| crystal | space group | system | functional | remark | result |
|---|---|---|---|---|---|
| intermediate of the gas-phase ligand exchange TaH3Cp2 + AlCl3 → TaH3CpCl + AlCpCl2 | - | spin multiplicity 1, containing both the breaking and the forming bonds | ωB97X-D3(BJ) | - | distance between the Ta and C atoms whose bond is broken in the reaction 2.42 Å; Ta-C Mayer bond order (bond broken by the reaction) 1.07; distance between the Al and Cl atoms whose bond is broken in the reaction 2.27 Å; Al-Cl Mayer bond order (bond broken by the reaction) 0.70; distance between the Ta and Cl atoms that become bonded in the reaction 2.54 Å; Mayer bond order of the Ta–Cl bond formed in the reaction 0.54 |
| dicobalt hexacarbonyl tert-butylacetylene adsorbed on bare rutile TiO2(110) | - | intact molecule, surface coverage 0.65 nm^-2 | HSE06-D3//r2SCAN+rVV10 | not checked against measurements; depends on the slab's thickness | adsorption energy E_ads (negative = exothermic) -1.41 eV |
| 4H-SiC | - | Sc_Si–V_Si pair, hexagonal and quasi-cubic Si sites, net spin 2 μB at charge -1 and 3 μB at charge -2, metastable configuration at charge -1 | DD-r2SCAN | the same atoms are lower as another defect; may be a broken-symmetry spin state; the spin is unsure; the pair isn't bound at some charges; such values missed their lab check | vertical emission energy for radiative capture of an electron by the defect in charge state -1 1.39 eV; vertical photoionization energy for electron emission from charge state -2 1.87 eV; E_em for hole capture at q = -2 (vertical, if radiative) 1.63 eV; vertical optical transition energy for hole ionization at q = -1 2.11 eV |
| YAl3N4 | #8 | Ag_Al, ordered alloy, Wyckoff position 2a, coordinated by 4 N at an average distance of 1.96 Å | DD-RSH-CAM | - | nearest-neighbour Ag–N distance, charge state +4 2.18 Å; magnitude of the Ag displacement from its lattice site for defect charge +4 1.04 Å; nearest-neighbour Ag–N distance, charge state +3 2.20 Å; magnitude of the Ag displacement from its lattice site for defect charge +3 0.94 Å; nearest-neighbour Ag–N distance, charge state 0 2.31 Å; magnitude of the Ag displacement from its lattice site for defect charge 0 0.21 Å |
| flat-constrained layered hexagonal Al0.67Sc0.33N with 8.33% As substitution on the anion sublattice | - | stress-free, Al32Sc16N44As4 SQS supercell, one configuration | r2SCAN+rVV10 | - | mean Al charge state from Bader partitioning, positive for electron loss 2.49 e; mean Sc charge state from Bader partitioning, positive for electron loss 1.84 e; mean N charge state from Bader partitioning, positive for electron loss -2.31 e; mean As charge state from Bader partitioning, positive for electron loss -1.92 e |
| gaseous MoBr3 | - | name: molybdenum tribromide | binary-encounter-Bethe (BEB) theory on G0W0 levels//ωB97X-D3(BJ) | not checked against measurements | k_ion (Maxwellian electrons, k_BT = 2 eV) 6.5e-16 m³/s; k_ion (Maxwellian electrons, k_BT = 3 eV) 5.2e-15 m³/s; k_ion (Maxwellian electrons, k_BT = 5 eV) 3.1e-14 m³/s; k_ion (Maxwellian electrons, k_BT = 10 eV) 1.5e-13 m³/s |
| amidinate ligand transfer to the Co(0001) surface (AlH2(Me-amd)* → AlH2* + Me-amd*) | - | Me-amd: N,N'-dimethylacetamidinate | r2SCAN+rVV10//rev-vdW-DF2 | the same calculation in rev-vdW-DF2 missed its lab check; its magnetic state may differ from rev-vdW-DF2's; only an estimate, as no saddle converged; a reactant or product has no intact minimum; further bonds break past the saddle | activation energy from the adsorbed reactant 1.47 eV; E_TS relative to the gas-phase reactant -1.00 eV |
| Ru | #194 | substitutional-interstitial Si-C pair (Si on the Ru site), 96 atoms in the defect-free supercell | DFT (r2SCAN) | - | Si–C separation in the most stable configuration found 4.50 Å |
| wurtzite GaN containing 33.3 at.% neodymium relative to total cations | - | stress-free, Ga32Nd16N48 SQS supercell, one configuration | DFT (PBEsol) | not checked against measurements | c-axis longitudinal acoustic velocity with piezoelectric stiffening 5.83 km s⁻¹ |
| bare Rh(111) facet | - | reaction Me* → CH2* + H* (ligand's decomposition on a metal; following CH4 → Me* + H), periodic surface cell, 0.99 nm² | transition-state theory on rev-vdW-DF2//r2SCAN+rVV10 | its electronic state is in doubt; r2SCAN+rVV10's magnetism here may be an artefact | log10 of the rate coefficient in s⁻¹ for crossing the barrier from the path's starting point at 100 °C 8.7; log10 of the rate coefficient in s⁻¹ for crossing the barrier from the path's starting point at 200 °C 9.6; log10 of the rate coefficient in s⁻¹ for crossing the barrier from the path's starting point at 300 °C 10.2; log10 of the rate coefficient in s⁻¹ for crossing the barrier from the path's starting point at 400 °C 10.6 |
| Cu | #225 | decohesion at a (100) layer of hafnium atoms substituting for copper, 3.92 Hf atoms/nm² (1 per 4 primitive surface cells), charge-neutral supercell, cleaved between atomic layers 1.79 Å apart | r2SCAN+rVV10 on r2SCAN geometries | not checked against measurements | change in the work of rigid separation from the pure host value, per hafnium atom 0.27 eV; rigid-block cohesive strength estimated at the separation of maximum traction in r2SCAN 25.5 GPa; estimated change in peak cohesive stress (σ_max − σ_max,pure)/σ_max,pure at the r2SCAN peak-traction opening 1.1 % |
| monoclinic Ga2O3 | - | Fe_Ga–Ge_Ga pair, charge +1, spin 5/2, on the Ga site with 4 O at a mean 1.84 Å and the Ga site with 6 O at a mean 2.00 Å, about C1 symmetry, nucleus: Ge with 4 O at 1.75 to 1.77 Å, part of the defect, 3.51 Å from the atom with the most spin | hybrid DFT (HSE06) | the sign means little, as η is near 1 | ⁷³Ge quadrupolar coupling constant 19.3 MHz; asymmetry parameter of the electric-field-gradient (EFG) tensor 0.96 |
| amorphous HfO2 with 6.7 OH per nm² | - | band of the antisymmetric deformation of CH3 bonded to Si (6 modes per cell) at the reacting site after the step O-H* + SiMe3(NMe2) → O-SiMe3* + HNMe2, 1.2 nm² cell | DFT (PBEsol) | such values missed their lab check in r2SCAN+rVV10; one small patch, and a learned potential made the glass; the product may have lower forms | intensity-weighted ⟨ν̃_harm⟩ 1388 1/cm |
| *Ir(CH2CHCH2)(CO)3 → *Ir(CH2CHCH)(CO)3 + *H over Ir(111) | - | - | r2SCAN+rVV10//rev-vdW-DF2 | the same calculation in rev-vdW-DF2 missed its lab check; the barrier may be far too high, as the path may not begin at the reactant's lowest pose; it probably has a faster way to split | E_TS relative to the gas-phase reactant -3.98 eV |
| O-on-C substitutional center near the interface of SiO2 with the polar basal planes of 4H-SiC | - | interface 2 between 4H-SiC (C face, (000-1)) and amorphous SiO2, 0.1 Å into the SiO2, 4 Si nearest neighbours | DFT (r2SCAN) | one site in one model; the same calculation in HSE06 missed its lab check | effective Hubbard correlation energy U of the defect at charge +1 0.20 eV |
| gaseous Ni(dmamp)2 | - | name: bis(1-dimethylamino-2-methyl-2-propoxo)nickel | binary-encounter-Bethe (BEB) theory on G0W0 levels//ωB97X-D3(BJ) | not checked against measurements | total cross section for ionization by electron impact at 8 eV 0.126 Å²; total cross section for ionization by electron impact at 10 eV 1.02 Å²; total cross section for ionization by electron impact at 12 eV 2.45 Å²; total cross section for ionization by electron impact at 15 eV 6.85 Å²; total cross section for ionization by electron impact at 20 eV 16.9 Å²; total cross section for ionization by electron impact at 30 eV 32.0 Å² |
| Pt on Si's site with added H near the interface of HfO2/SiO2 on Si0.75Ge0.25(001) strained to Si | - | 3.1 Å into the Si0.75Ge0.25 from interface 1, the upper (001) face of Si0.75Ge0.25 against SiO2 | DFT (r2SCAN) | one site in one model; one charge is only metastable; not checked against measurements | (+1/0) charge transition level above the VBM of Si0.75Ge0.25 -0.15 eV |
| a-Ga-Zn-O (cation ratio Ga:Zn = 1:1) | - | O atom (bonded to 2 Ga and 1 Zn; 2.84 Å from the defect) at an O vacancy with one H 2.2 Å away (charge -1; as H on metal; the missing O was bonded to 2 Ga and 2 Zn; the metals nearest to the vacant site are Ga at 1.4 Å, Ga at 1.6 Å, Zn at 2.1 Å, Zn at 2.6 Å and Zn at 2.7 Å) | LAK on r2SCAN geometries | such values missed their lab check; a learned potential made the glass; metals trap two of the electrons | ¹⁷O quadrupole coupling C_Q (eQV_zz/h) 4.77 MHz |
| clean Al(111) + 14.5 Cl/nm² | - | recoil ejection of Cl from the surface, single trajectory, topmost Cl bonded to 1 surface Al atom and given 4.307 eV of kinetic energy along the outward normal, 0.83 nm² supercell, T = 0 K | r2SCAN molecular dynamics | - | ΔE_pot(t = 254.03 fs) 2.48 eV; ΔE_pot(t = 347.09 fs) 2.56 eV |
| adsorbed zinc cluster of 4 atoms on clean GaN(10-10) | - | most stable 3D or vertical isomer | r2SCAN+rVV10 | - | minimum intra-cluster Zn-Zn bond length 2.48 Å; shortest distance to a surface N atom 2.01 Å; q_B(cluster) 0.86 e; Hirshfeld-partitioned net spin moment on the supported cluster 0.0 μ_B; adhesion energy of the cluster to the support, without cluster relaxation energy (positive = attractive) 4.05 eV |
| oxygen vacancy near the interface of (0001)-oriented GaN with Al2SiO5 | - | 4.0 Angstrom into the amorphous Al2SiO5 layer from interface 1, the Ga-face (0001) GaN/Al2SiO5 interface, site bonded to 2 Al, 1 Si | HISS | one site in one model; a metastable level in HSE06; a nearby site is lower; a lower state of another sort isn't counted; includes a wider rearrangement of the stack; a lower structure may be missing; the same calculation in HSE06 missed its lab check | (+2/+1) charge transition level above the VBM of GaN 3.94 eV |
| short-circuit capacitor model of (001) Hf0.5Zr0.5O2 in the monoclinic P21/c structure, contacted on both sides by TaN(111) with Ta termination | - | 8 cation planes thick, ordered alloy, clamped to the polar phase's lattice, twofold axis a along the polar phase's long axis, rock-salt TaN strained to fit the film, abrupt single-domain model | r2SCAN+rVV10 | the same calculation in HSE06 missed its lab check | Schottky barrier for electrons, averaged over the two electrodes 0.44 eV; two-interface average hole barrier Φ_h 3.91 eV |
| rutile GeO2 | - | Si_Ge–V_Ge pair, charge -3, spin 1/2, about C1 symmetry, nucleus: O with 1 Si at 1.80 Å and 2 Ge at 1.90 to 1.96 Å, 2.32 Å from the atom with the most spin | hybrid DFT (HSE06) | - | oxygen-17 hyperfine interaction tensor eigenvalue closest to zero -7.81 MHz; ¹⁷O A-tensor eigenvalue of intermediate magnitude -8.39 MHz; oxygen-17 hyperfine interaction tensor eigenvalue farthest from zero -70.7 MHz; core-polarisation term of the isotropic ¹⁷O HFCC 17.3 MHz |
| titanium-doped rocksalt ZnO, dopant site fraction 4.17%, compensating cation-vacancy site fraction 4.17% | - | stress-free, Zn44Ti2O48 SQS supercell, one configuration | DFT (r2SCAN) | the same calculation in HSE06 missed its lab check | calculated E_gap (counting any defect levels) 1.7 eV |
| a-Ga-Zn-O (cation ratio Ga:Zn = 5:1) | - | O atom (bonded to 3 Ga at 1.84 to 1.89 Å), quenched sample no. 5, free of defects | HSE06 on r2SCAN geometries | such values missed their lab check; a learned potential made the glass | ¹⁷O quadrupole coupling C_Q (eQV_zz/h) 5.00 MHz |
| ZnTe | - | Ge_Zn, overall spin moment 1 μB when the defect charge is +1, 0 μB when it is 0 | HISS | such barriers missed their lab check, and real ones can be far lower | height of the crossing point above the initial-state minimum in the configuration coordinate diagram, electron capture at q = +1 1.46 eV; electron capture barrier from Marcus theory (initial charge state +1) 1.57 eV; classical barrier for hole capture at charge state 0 (configuration-coordinate diagram) 0.67 eV; ΔE_b for h⁺ capture (Marcus), initial charge state 0 0.43 eV |
| a-In–Ga–Zn–O with cation ratio In:Ga:Zn = 2:1:3 | - | H atom (neighbours Ga at 1.55 Å (which has 3 O), Zn at 1.98 Å (4 O); nearest O at 2.41 and 2.62 Å) at an O vacancy with one H 2.1 Å away (charge 0; as H on metal; the missing O was bonded to 2 In, 1 Ga and 1 Zn; the metals nearest to the vacant site are In at 1.7 Å, In at 1.8 Å, Ga at 2.5 Å, Zn at 2.6 Å and Zn at 3.2 Å) | DFT (r2SCAN) | not checked against measurements; a learned potential made the glass; this form is never the stable one in HSE06 | ¹H Fermi contact hyperfine coupling 37.1 MHz; ¹H hyperfine coupling tensor principal component (smallest in magnitude) 34.8 MHz; principal ¹H hyperfine coupling constant of intermediate magnitude 35.5 MHz; ¹H A-tensor principal value (largest by absolute value) 40.9 MHz |
| one vanadium atom on free-standing monolayer 1H-TaS2 with oxygen in place of one sulfur of the upper face | - | adsorption site on approach from below | rev-vdW-DF2 | - | q_Bader(V) 1.02 e; Hirshfeld spin moment of V 0.11 μ_B; net spin magnetization 0.1 μ_B; distance of closest approach between V and S atoms 2.17 Å; distance of closest approach between V and Ta atoms 2.82 Å |
| the gas-phase protolysis Nb(N(CH3)2)5 + HCl → Nb(N(CH3)2)4Cl + HN(CH3)2 | - | - | ωB97X-D3(BJ) | - | Δ_rS(298 K, 1 bar) 65.2 J/(mol K); zero-point vibrational energy contribution to the heat of reaction 11.1 kJ mol⁻¹ |
| OsSi | Pm-3m | free-standing 3.95 nm thick (110) film, 19 atomic layers | RPBE on rescaled r2SCAN geometries | - | Fermi-level DOS per atom 0.246 states/(eV atom) |
| antipolar orthorhombic (Pbca) HfO2 with Ba on 6.25% of the cation sites and compensating vacancies on 3.12% of the O sites | - | clamped to the polar phase's (001) plane at -2% biaxial strain, in its own lowest orientation, one quasi-random Hf30Ba2O62 cell | r2SCAN+rVV10 | - | cell volume normalized per cation site 33.52 Å³; mean in-plane stress (tensile positive) -0.1 GPa |
| α-cristobalite SiO2(101) with 4.9 single silanols per nm² | - | reaction O-WF4(OH)* + H2O → O-WF3(OH)2* + HF (co-reactant's ligand exchange; following O-H* + WF6 → O-WF5* + HF and then O-WF5* + H2O → O-WF4(OH)* + HF; the grafted W is bonded to one O of the surface), 1.63 nm² cell | transition-state theory on HSE06-D3(BJ)//r2SCAN+rVV10 with a ωB97M-V cluster correction | r2SCAN+rVV10 missed its lab check on barriers | log10(k_f/s⁻¹) at 300 °C starting from the adsorbed pre-reaction complex 0.7; log10(k_f/s⁻¹) at 400 °C starting from the adsorbed pre-reaction complex 2.5 |